Computed values

PBE run on rock salt CdTe (#225) finished: formation energy = -0.28 eV/atom [experiment: CdTe (F-43m): formation enthalpy -92.5 kJ/mol (single crystal, 298 K)]
PBE run on rhombohedral YLiF4 (#166) finished: formation energy = -3.61 eV/atom
SevenNet-l3i5 (machine-learned potential) run on trigonal TiTaVC3 (#156) finished: lowest zone-centre optic mode frequency (negative when imaginary) = 121.9 cm-1
PBE+U run on Ba2VSi2O8 (P4bm) finished: total magnetic moment per atom = 0.08 μ_B/atom
LDA run on Cu2AlGaO4 (Imm2), +1% biaxial strain in the (001) plane, other dimensions held (remark: doubtful) finished: hole effective mass (harmonic mean over directions) = 6.516 m_0
PBEsol run on MnAl2B6 (C2/m) finished: calculated density = 3.962 g cm⁻³, average nearest-neighbor distance = 1.899 Å, unit-cell edge length a = 8.047 Å, b = 2.965 Å, cell length c = 6.144 Å, interaxial angle β in the conventional cell = 96.49 °
PBEsol run on cubic SnCoRu2 (#225) finished: θD^el = 357.2 K
LDA run on orthorhombic Ge5Si (#44), +1.5% (001) biaxial strain finished: computed direct gap Eg,dir = 0.540 eV
PBEsol run on VWSSe3 (P3m1) finished: computed E_gap = 0.00 eV
rev-vdW-DF2 run on rhombohedral AlBAsSb (#160) finished: electronic DOS in a window of about ±0.2 eV centered on the Fermi energy = 0.338 states/eV per atom
PBEsol run on monoclinic Zn2GeSiN4 (#7), +2.4% strain along the [001] axis, no transverse cell relaxation finished: computed E_gap = 2.53 eV
PBEsol run on monoclinic Zn2Mg2SeTe3 (#6), +3% (001) biaxial strain, out-of-plane dimension fixed finished: computed direct gap Eg,dir = 0.668 eV